Computed values

Calculations on RbSiHSe in P2_1/m with r²SCAN+rVV10 yield a net magnetic moment μ of 0.0 μB per atom.

Calculations on RhLiF4 in P2_1/c with DFT (r2SCAN) yield a volume of 11 Å³ per atom.

Calculations on ZnTe:Li ([Li] = 10^20.7 cm⁻³, growth temperature 1000 °C, anion share 0.98) with VASP (PBEsol) yield a log₁₀ of the free-hole density nh in cm⁻³ of 20.35, a log10 of the compensating charge density in e/cm³ of 19.48 and a supersaturation expressed as a chemical potential difference of -0.0762 eV.

Calculations on HfNI in Pmmn with evGW0 from PBE yield a lowest direct quasiparticle bandgap at the evGW₀ level of 3.31 eV.

Calculations on ZnTlCl3 in P6_3/mmc with DFT (r2SCAN) yield an electronic contribution to the dielectric constant from r2SCAN of 3.87.

Calculations on Au2BaI4 in I4_1/a with r²SCAN+rVV10 yield a net magnetic moment μ of 0.0 μB per atom.

With VASP (PBE-TS), we obtain for SiO2 (framework type CAN) at T = 400 K and p = 8 bar (unary Xe adsorption) an intracrystalline diffusion barrier of 0.108 RT and a log₁₀ of Henry's constant KH in mmol/(g·bar) of 0.822.

Calculations on the GeO (100) surface in Pnma (against: water) with r²SCAN+rVV10 yield a semilocal ionization energy of 5.00 eV and an electron affinity χ from a semilocal functional of 3.48 eV.

With DFT (r2SCAN), we obtain for Sn4RhNi in P4/mmm a net magnetic moment μ of 0.0 μB per atom.

Calculations on K2HfO3 in Pnma with hybrid DFT (HSE06) yield a volume of 18 Å³ per atom.

Calculations on Al3USi in Cmmm with DFT (r2SCAN) yield a highest magnetic moment on any atom of 2.01 Bohr magnetons, a saturation magnetisation μ_0M_s of 0.00 T, an absolute DOS spin polarization at EF of 0.0 % and an energy gain of the FM state over the most stable alternative spin configuration of -94 meV per magnetic atom.

Calculations on the Hf3P2 (001) surface in Pnma with DFT (r2SCAN) yield a workfunction of 3.7 eV.

Calculations on Si: silicon with 2 C and 1 F added, structure a762d8 with our DFT code (PBEsol) yield an energy referenced to the starting point of -3.41 eV.

With r²SCAN+rVV10, we obtain for MnI2 in P-3m1 a volume of 33 Å³ per atom.

Calculations on the (130) surface of PtB in Cmcm with DFT (r2SCAN) yield a surface energy per unit area of 0.2 J m⁻².

In experiments on AlN (P63mc), the density is 3.3 g/cm³ (ceramic, 99% purity) and the cohesive energy is 5.835 eV per atom (wurtzite). Calculations on wurtzite AlN in P63mc with DFT (r2SCAN) yield a calculated density of 3.27 g cm⁻³, an energy relative to competing phases of -1623 meV atom⁻¹ and an atomization energy per atom of 5.82 eV per atom.